Simulation summary

At the r2SCAN meta-GGA level, Ca2 Sr1 Zn2 in Cmmm shows an unscreened Drude ħω_p of 4.31 eV, a lowest of the three principal unscreened plasma energies of 2.96 eV, a first (lowest) plasmon energy of 3.80 eV, a photon-energy span of the clear window above the plasmon of 0.00 eV, a Q_LSP (−ε′/ε″) at 633 nm of 1.7 and an αs (opaque sample) of 26 %.
At the r2SCAN meta-GGA level, Sr2In7Si in P-4m2 shows a CIELAB lightness L* of 81, a color coordinate a* of 1, a CIELAB b* of -7 and a colour coordinate C* (CIELAB) of 7.
According to r2SCAN meta-GGA, B1 Na1 Pt3 in P6/mmm has a real part of the dielectric constant at a wavelength of 633 nm of -9.4 and an imaginary part of the dielectric constant at a wavelength of 633 nm of 18.
According to r2SCAN meta-GGA, Nb7 W1 in I4/mmm has a reflectivity (450 nm) of 57 %, a reflectivity (550 nm) of 55 %, a reflectivity (633 nm) of 57 % and a reflectivity (650 nm) of 57 %.
According to r2SCAN meta-GGA, Lu3Pd4 in R-3 has a heat of formation of -0.97 eV per atom.
According to r2SCAN meta-GGA, Hf2MoCo in Fm-3m has a Fermi-level DOS including spin-orbit effects of 0.71 per eV per atom.
At the r2SCAN meta-GGA level, Cu4 Ge1 Sn1 in Cmcm shows a DOS at the Fermi level of 0.33 per eV per atom.
At the r2SCAN meta-GGA level, Hf1 N4 Sc2 Zr1 in P2/m shows an imaginary dielectric function ε2 (interband only) at 3 eV of 1.9 and an imaginary dielectric function ε2 (interband only) at 5 eV of 5.1.
At the r2SCAN with spin–orbit coupling level, Mn2 Ni5 Pt1 in Pbam shows a magnetocrystalline anisotropy constant of 0.42 MJ/m³, a MAE of 0.036 meV per magnetic atom, a μ₀H_K of 0.78 T, a magnetic hardness parameter κ of 0.54, an upper limit of the energy product of 366 kJ/m³ and a spin magnetization of 1.36 T.
At the r2SCAN meta-GGA level, Cd2 O8 Pb3 in C2/m shows an E_hull of 48 meV/atom, an atomisation energy per atom of 3.60 eV per atom, a theoretical density of 8.26 g/cm³ and a formation enthalpy with spin-orbit coupling of -0.981 eV per atom.
At the r2SCAN+rVV10 level, C₁₆H₂₁NO₂ in P2₁ shows a nitrogen 2p occupation number per atom of 3.6 and an occupied N 2p band center relative to the valence band maximum of -3.96 eV.
At the r2SCAN+rVV10 level, MnN2O2 in P21/m shows a ratio of bulk to shear moduli (K/G) of 1.50, a vl of 4.51 km/s, a transverse wave speed cT of 2.68 km/s, an average speed of sound of 2.96 km/s, a TD of 354 K and a lower limit of lattice thermal conductivity of 0.88 W/mK.
At the r2SCAN meta-GGA level, Pd2 Si1 in Pnma shows a palladium 4d occupation number per atom of 9.3, an occupied Pd 4d band center relative to the Fermi level of -3.97 eV, a silicon 3p occupation number per atom of 2.7 and an occupied Si 3p band center relative to the Fermi level of -4.69 eV.
At the r2SCAN meta-GGA level, In1 Mg2 Sr1 Zn1 in I4mm shows an atomic volume of 26.1 Å³/atom.
At the r2SCAN meta-GGA level, Fe4 Pd1 W1 in F-43m shows a modulus of rigidity (G) of 98.3 GPa, a Young's modulus (Y) of 251 GPa, a Poisson's coefficient ν of 0.28, a theoretical density of 11.2 g/cm³, a bulk modulus of 186 GPa and a universal elastic anisotropy index of 0.50.
At the r2SCAN+rVV10 shifted to the HSE06 gap level, RbBCl3 in Pnnm shows a direct absorption onset at α = 1 μm⁻¹ of 6.35 eV, a calculated absorption onset relative to the band gap of 0.14 eV, a direct absorption onset at α = 10 μm⁻¹ of 6.53 eV, an optical absorption coefficient for vertical transitions at a wavelength of 589 nm of 0.00 per μm and a photovoltaic efficiency limit of a 0.5 μm film from direct optical transitions of 0.0 %.